Q: What does r²SCAN give for the La-Ag-In-Al compound La2Ag3InAl4 [P-4m2]?
A: The electronic density of states near the Fermi level (within about 0.4 eV) is 0.430 states/eV per atom.

Q: What does r²SCAN+D4+SOC give for a neutral Ca-on-La antisite defect (site 1 of 2) in calcium lanthanum telluride (CaLa3Te4) [Cmmm] (32-atom supercell)?
A: The electronic density of states near the Fermi level (within about 0.4 eV) is 0.531 states/eV per atom.

Task: estimate the r²SCAN+SOC result for a neutral N vacancy in Ti5Mo3C2N2 [C2] (36-atom cell).
Answer: electronic density of states near the Fermi level (within about 0.4 eV) 0.622 states/eV per atom

Q: What does r²SCAN give for Sc substituting for Cu in CaCu2O3 [Pmmn] (6.25% Sc)?
A: The electronic density of states near the Fermi level (within about 0.4 eV) is 0.306 states/eV per atom.

Q: What does r²SCAN give for Co substituting for Ni in GdNiP [P63/mmc] (1 in 12) (remark: doubtful)?
A: The electronic density of states near the Fermi level (within about 0.4 eV) is 0.436 states/eV per atom, the spin polarization near the Fermi level is 33.07 %, the total spin moment per cell is 86.75 μ_B and the maximum local spin moment is 7.186 μ_B.

Q: What does HSE give for a substitutional Bi impurity at the As site (site 4 of 4) in AlAs4Ga5N2 [Cm] (substitution level 1/12)?
A: The electronic density of states near the Fermi level (within about 0.4 eV) is 0.024 states/eV per atom.

Q: What does rMS-RPBEl give for Mg4RhPd2Au [R-3m]?
A: The electronic density of states near the Fermi level (within about 0.4 eV) is 0.359 states/eV per atom.

Q: What does HSE give for calcium magnesium copper selenide (CaMg3CuSe5) [Imm2]?
A: The electronic density of states near the Fermi level (within about 0.4 eV) is 0.209 states/eV per atom.

Task: estimate the MGGAC result for a neutral La-on-Sr antisite defect (next to 1 La, 12 Pt and 3 Sr) in Sr-La-Pt compound Sr3LaPt8 [Cm] (36-atom supercell).
Answer: electronic density of states near the Fermi level (within about 0.4 eV) 0.563 states/eV per atom

Task: estimate the LDA result for the neutral C interstitial in Hf-Mn compound Hf4Mn [I4/m] (25-atom supercell).
Answer: electronic density of states near the Fermi level (within about 0.4 eV) 0.984 states/eV per atom

Task: estimate the HSE result for a neutral B interstitial in Co6BSi2 [P-62m] (27-atom cell).
Answer: electronic density of states near the Fermi level (within about 0.4 eV) 0.184 states/eV per atom, spin polarization near the Fermi level -10.67 %, total spin moment per cell 21.15 μ_B and maximum local spin moment 1.571 μ_B

Task: estimate the r²SCAN result for the neutral O interstitial in Sc-Pd-Ni compound Sc3Pd2Ni [P4/mmm] (24-atom supercell).
Answer: electronic density of states near the Fermi level (within about 0.4 eV) 0.597 states/eV per atom